intermetallic Nb14ZnSn [P4/mmm, no. 123], V_Nb^{0} (site 1 of 5), supercell size: 32 atoms by r²SCAN+D3(BJ)-ATM => electronic density of states near the Fermi level (within about 0.4 eV) 0.973 states/eV per atom
intermetallic Y2ScCu3 [P4/mmm, no. 123], V_Sc^{0}, supercell size: 24 atoms by DFT-LDA => electronic density of states near the Fermi level (within about 0.4 eV) 0.795 states/eV per atom
cubic trivanadium silicide, Ni_V, sublattice concentration 1/24 by r2SCAN meta-GGA => electronic density of states near the Fermi level (within about 0.4 eV) 1.005 states/eV per atom
intermetallic Ta4Ir [I4/m, no. 87] by r2SCAN meta-GGA => electronic density of states near the Fermi level (within about 0.4 eV) 0.614 states/eV per atom
intermetallic Nb3Mn8Ir [P3m1, no. 156], Nb_Mn^{0} (site 1 of 4), supercell size: 36 atoms by DFT (PBEsol) => electronic density of states near the Fermi level (within about 0.4 eV) 1.219 states/eV per atom
intermetallic TaRu2Pt [P4/mmm, no. 123] by r2SCAN meta-GGA => electronic density of states near the Fermi level (within about 0.4 eV) 0.719 states/eV per atom
Ta4W3 [R-3m], V substituting for Ta (next to 5 Ta and 3 W), 1 in 16 by HSE06 hybrid DFT => electronic density of states near the Fermi level (within about 0.4 eV) 0.704 states/eV per atom
intermetallic IrGa2 [P-62m, no. 189] by DFT (PBEsol) => electronic density of states near the Fermi level (within about 0.4 eV) 0.311 states/eV per atom
intermetallic CaCuIn2 [Cmcm, no. 63] by HSE06 hybrid DFT => electronic density of states near the Fermi level (within about 0.4 eV) 0.263 states/eV per atom
hafnium cobalt silicide (HfCoSi) [P4/nmm, no. 129], Ni_Co, sublattice concentration 1/8 by DFT-LDA => electronic density of states near the Fermi level (within about 0.4 eV) 0.700 states/eV per atom
manganese iron silicide (MnFe3Si4) [R3, no. 146], Co_Fe, sublattice concentration 1/12 by DFT (PBEsol) => electronic density of states near the Fermi level (within about 0.4 eV) 0.869 states/eV per atom, spin polarization near the Fermi level -5.28 %, total spin moment m_s of the cell 2.542 μ_B, largest local magnetic moment (spin contribution) 0.491 μ_B
intermetallic Au4In5Sn3 [I-42m, no. 121], Hg_In (site 3 of 3), doped with 20% mercury by WC => electronic density of states near the Fermi level (within about 0.4 eV) 0.332 states/eV per atom
Cs4O5At [I4], neutral O vacancy (site 2 of 2), 30-atom cell by DFT-LDA (remark: doubtful: the average over energy may be far from the value at the Fermi level itself, and can even change the other way) => electronic density of states near the Fermi level (within about 0.4 eV) 0.230 states/eV per atom
intermetallic Pd2Au16In9 [I4mm, no. 107], two dopants in close proximity by DFT (PBEsol) => electronic density of states near the Fermi level (within about 0.4 eV) 0.326 states/eV per atom, energy change ΔE on forming the pair from isolated defects -0.004 eV
intermetallic MoCo2Cu [I4/mmm, no. 139] by r²SCAN-L => electronic density of states near the Fermi level (within about 0.4 eV) 0.749 states/eV per atom
intermetallic Ca3Cu3Zn8 [C2/m, no. 12], Mg_Zn (5-fold site), sublattice concentration 1/16 by HSE06 hybrid DFT => electronic density of states near the Fermi level (within about 0.4 eV) 0.364 states/eV per atom